Computed values

| formula | space group | case | functional | remark | ¹⁷O A_iso [MHz] | oxygen-17 anisotropic hyperfine constant b, defined by A∥ = a + 2b [MHz] | CQ(¹⁷O) [MHz] | ∫(ρ↑ − ρ↓) dV over the atom's Voronoi cell [electrons] |
|---|---|---|---|---|---|---|---|---|
| quartz (O2Si) | P3221, #154 | V(O)–H(i) complex, charge 0, spin 1/2, about C1 symmetry, nucleus: O with 2 Si at 1.61 to 1.62 Å, 3.36 Å from the atom with the most spin | PBEsol on HSE06 geometries | this charge is never the stable one | -13.2 | -1.95 | -5.12 | 0.029 |